Calculated properties

2H-WSe2:V (P63/mmc, 12.5% W-site substitution, [V] = 2.0×10²¹ cm⁻³), layered bulk, periodic dopants (q = 0), undoped r2SCAN+rVV10 cell, w/o SOC
functional: r2SCAN on r2SCAN+rVV10 geometries
remark: not checked against measurements
shift on doping of the lowest level into which the conduction band edge splits (majority spin): -0.053 eV
spectral weight of the lowest level into which the conduction band edge splits (majority spin): 29 %
shift on doping of the second-lowest level into which the conduction band edge splits (majority spin): 0.062 eV
spectral weight of the second-lowest level into which the conduction band edge splits (majority spin): 59 %

non-crystalline HfAl2O5, one H2 molecule, at one cell's bottleneck, in a ring of 4 Al, 2 Hf and 6 O atoms, centred 1.5 Å from the nearest atom of the undisturbed glass, closest contact H to O 2.08 Å, at the transition state
functional: r2SCAN+rVV10
remark: a learned potential made the glass; for the intact gas, which may also react with the glass
harmonic wavenumber of the guest with the glass held still (highest mode): 4410 cm-1
harmonic wavenumber of the guest with the glass held still (2nd highest mode): 1050 cm-1
harmonic wavenumber of the guest with the glass held still (3rd highest mode): 570 cm-1
harmonic wavenumber of the guest with the glass held still (4th highest mode): 540 cm-1
harmonic wavenumber of the guest with the glass held still (5th highest mode): 380 cm-1

Si(100)-(2×1) with every dimer capped by one OH and one H, the OH groups aligned on one side of the row, surface O atom (bonded to H and Si, and to Si of the adsorbate; donating an H bond to O; level with the adsorbate-free surface's top heavy atom) beside intact adsorbed SiCl2, θ = 0.85 nm⁻²
functional: HSE06 ΔSCF on r2SCAN+rVV10 geometries
remark: its lab check passed, but had no case like this; the surface is metastable, as it has a lower form; at best metastable, as a reacted form is lower
core-level O 1s binding energy (from the vacuum level of the adsorbate-free surface, calibrated to one measured line): 537.68 eV

6-cation-layer free-standing (001) slab of α-PbO2-structured GeO2 (Pbcn), Miller indices referred to a 4.3 × 5.3 × 4.8 Å cell, 2×1 surface cell, 5 H2O adsorbed per 46 Å² cell on each surface
functional: r2SCAN+rVV10
remark: this method missed its lab check
surface energy (mean of both faces, relative to the crystal and free H2O at 0 K): -0.70 J/m²
energy change from the bare film (per H2O taken up, negative if favorable): -1.389 eV

Ir(111) with a quarter monolayer of O adsorbed at fcc hollows in a (2×2) pattern, surface Ir atom (bonded to H, O and 9 Ir; 1.2 Å below the adsorbate-free surface's top heavy atom; one of 2 alike) beside reacted SiH3(NMe2) (split into C2H7NSi (on Ir and O), H (on Ir) and OH (with O from the slab, with no bond to the surface)), θ = 0.98 nm⁻²
functional: r2SCAN+rVV10
remark: other products may be lower
bond length Ir-H: 1.91 Å
bond length Ir-O: 2.05 Å
shortest bond length Ir-Ir: 2.64 Å
longest bond length Ir-Ir: 2.82 Å

boron nitride (F-43m), boron-on-nitrogen antisite (BN), total spin moment of 0 μB in the +4 charge state and 1 μB in the +3 charge state
functional: DD-r2SCAN
remark: one charge is never the lowest (negative U); an unsure charge correction
mass-weighted displacement ΔQ between the charge states (+4/+3): 1.89 amu^½ Å
largest displacement of an atom between the charge states (+4/+3): 0.37 Å

gas-phase oxidative addition of SiH2Cl2 to Mo(CH2CHCHCH2)2 to form Mo(CH2CHCHCH2)2(SiH2Cl)Cl
functional: ωB97M-V//ωB97X-D3(BJ)
Eckart tunneling factor at the highest transition state (100 °C, singlet path): 1
Eckart tunneling factor at the highest transition state (200 °C, singlet path): 1
Eckart tunneling factor at the highest transition state (300 °C, singlet path): 1
Eckart tunneling factor at the highest transition state (400 °C, singlet path): 1

the gas-phase dissociative electron attachment e⁻ + Co(MeCp)(chd) → Co(MeCp)⁻ + chd, chd: 1,3-cyclohexadiene
functional: ωB97M-V//ωB97X-D3(BJ)
remark: not checked against measurements
thermochemical threshold energy at 0 K: 1.70 eV

V_O–2H complex near the SiO2/GaN(1-100) interface, 0.7 Å into the a-SiO2 from interface 1
functional: HISS
remark: one site in one model; the passivant doesn't stay bonded at the defect; not checked against measurements
binding energy (positive if bound) relative to 2 free H atoms (Fermi level at the VBM of GaN): 8.17 eV

amorphous ternary oxide containing indium and gallium in a mole ratio of 1 to 5, O atom (bonded to 2 Ga; 4.00 Å from the defect) at an O vacancy (charge 0; the missing O was bonded to 4 Ga; nearest metals Ga at 1.9 Å, Ga at 1.9 Å, Ga at 2.4 Å, Ga at 2.8 Å and Ga at 3.1 Å)
functional: r2SCAN
remark: such values missed their lab check; a learned potential made the glass; includes a lasting rearrangement of the glass; the sign means little, as η is near 1
quadrupole coupling C_Q of ¹⁷O: 3.64 MHz
field-gradient asymmetry η: 1

amorphous ZrSiO4, reaction Si-O + H2 → Si-H + H-O of one molecule with one Si-O bond, at the bond with the lowest transition state found
functional: r2SCAN on r2SCAN+rVV10 geometries
remark: barely checked against measurements; a learned potential made the glass; probably about 0.2 eV too low, to judge by coupled cluster on molecules; the search is unsure in glasses with a metal; the attacked bond doesn't fully break
activation barrier (from the molecule's lowest state beside the bond): 1.37 eV

gaseous InH(OMe)2, name: hydridodimethoxoindium
functional: binary-encounter-Bethe (BEB) theory on Hartree-Fock orbitals with an ωB97M-V threshold
remark: this method missed its lab check
peak total electron-impact ionization cross section: 13.3 Å²

nickel disilicide (Fm-3m), solute Pt atoms, rich limits from the elemental reference phases or the onset of spontaneous vacancy formation, neglecting secondary compound phases
functional: r2SCAN
remark: not checked against measurements
equilibrium activation energy of diffusion as an interstitial, from its most stable site (Ni-rich): 5.02 eV
equilibrium activation energy of diffusion as an interstitial, from its most stable site (Si-rich): 4.85 eV

amorphous phase of In-Ga-Zn-O with 1:2:1 cation stoichiometry, O atom (bonded to 2 Ga and 1 Zn; 2.91 Å from the defect) at an O vacancy holding one H (charge -1; as H on metal; the missing O was bonded to 2 In and 1 Ga; nearest metals Zn at 1.6 Å, Ga at 1.7 Å, In at 2.3 Å, In at 2.5 Å and In at 3.7 Å)
functional: HSE06 on r2SCAN geometries
remark: such values missed their lab check; a learned potential made the glass; metals trap two of the electrons, and in HSE06 such forms are almost never as stable as charge +1
quadrupole coupling C_Q of ¹⁷O: -5.27 MHz

the aqueous reaction H2O2 + Y(OH)2(OHf(OH)3)(H2O) → Hf(OH)3(OOH) + Y(OH)3(H2O), undissociated molecules at 1 mol/L in pure water, no explicit solvent
functional: DLPNO-CCSD(T)/CBS//B3LYP-D4 plus ωB97M-V/SMD solvation
remark: checked against only a few measurements
Gibbs energy of reaction at 25 °C: 11.9 kJ/mol

α-quartz silicon dioxide, vacancy-sulfur pair (VSi–SO), charge +1, spin 1/2, about C1 symmetry, nucleus: O with 1 S at 1.59 Å and 1 Si at 1.66 Å, 1.59 Å from the atom with the most spin
functional: r2SCAN on HSE06 geometries
remark: this charge is never the stable one
quadrupole coupling eQVzz/h of ¹⁷O: -8.75 MHz
net spin on the atom (in its Voronoi cell): 0.060 electrons

reaction Ni(CH2CHCH)* → Ni* + CH2CHCH* on Ni-terminated δ-Ni2Si(100) (axes b < a < c) precovered with 8.6 SiCl per nm², supercell area of 1.05 nm²
functional: harmonic transition-state theory on r2SCAN+rVV10//rev-vdW-DF2
remark: the same calculation in rev-vdW-DF2 missed its lab check on clean surfaces' barriers; the layer rearranges into a lower form than its reference; the surface itself rearranges; the layer rearranges into a higher form than its reference, and a lower one may exist; the layer has a lower arrangement that the search missed; the barrier may be far too high, as the path may not begin at the reactant's lowest pose; the saddle has no imaginary mode on a rigid slab
log10 of the backward rate constant in s⁻¹ (300 °C, per site at unit coverages): 6.5

clean (10-10)-oriented GaN surface, C atom (bonded to H and 2 C; C-C 1.39 Å) of intact adsorbed pyridine, θ = 1.01 nm⁻²
functional: r2SCAN ΔSCF on r2SCAN+rVV10 geometries
remark: its lab check passed, but had no case like this; less sure, as electrons probably drifted into a level that the hole pulls down
core-level C 1s binding energy (from the vacuum level of the adsorbate-free surface, calibrated to one measured line): 291.28 eV

hydroxylated monoclinic HfO2(-111) (2.3 terminal and 2.3 bridging OH per nm²) with 0.8 HCl per nm² added, recoil ejection of HfCl from the surface, centre-of-mass kick of 14.87 eV on HfCl along the outward normal, anchored by 6 Hf-O bonds, Hf 2.41 Å under the highest atom, 1.31 nm² cell, 0 K, one trajectory, fragment defined as the kicked atoms plus attached ligands, excluding any that came off
functional: r2SCAN molecular dynamics
remark: may be off, as the trajectory didn't conserve energy well
magnetic moment within the departing fragment's atomic spheres (at 14.8 fs): 0.00 μB
magnetic moment within the departing fragment's atomic spheres (at 29.8 fs): 0.00 μB
magnetic moment within the departing fragment's atomic spheres (at 47.8 fs): 0.00 μB
magnetic moment within the departing fragment's atomic spheres (at 68.8 fs): 0.00 μB
magnetic moment within the departing fragment's atomic spheres (at 94.3 fs): 0.00 μB
magnetic moment within the departing fragment's atomic spheres (at 130.3 fs): 0.00 μB

B4 ZnO, technetium incorporated on the zinc sublattice, charge +3, spin 1, about C3v symmetry, nucleus: O with 4 Zn at 1.90 to 2.00 Å, 4.36 Å from the atom with the most spin, mean of 6 alike
functional: r2SCAN on HSE06 geometries
quadrupole coupling eQVzz/h of ¹⁷O: -0.80 MHz
net spin on the atom (in its Voronoi cell): 0.004 electrons

reaction Sc(N(CH3)2)3(g) + SiH3N(CH3)2(g) → ScSi(s) + 4 CH3NCH2(g) + 7/2 H2(g)
functional: CCSD(T) with measured sublimation enthalpies and rev-vdW-DF2's formation energy of the solid
reaction enthalpy at 298 K: 3.56 eV

single interstitial Si atom in a-Hf41Si11N48, starting positions at the largest voids, after relaxation, mean over sites
functional: r2SCAN
remark: a learned potential made the glass
Bader charge of Si (at rest): 0.19 e
Bader volume of Si (at rest): 18.1 Å³
magnetic moment of Si (at rest): 0 μB
distance from Si to its nearest atom (at rest): 1.84 Å

CH2 on Al-terminated D0₂₃-ZrAl3(110)
functional: rev-vdW-DF2
remark: this method missed its lab check
formation energy (against CH4(g) and H2(g)): 0.37 eV

polar orthorhombic (Pca21) ZrO2 with V on 3.12% of the cation sites and N on 1.56% of the anion sites, stress-free, one quasi-random Zr31VO63N cell
functional: r2SCAN+rVV10
effective coordination number of V: 3.9
mean bond length of V: 1.835 Å
effective coordination number of Zr: 6.7
mean bond length of Zr: 2.143 Å
effective coordination number of O: 3.4
mean bond length of O: 2.138 Å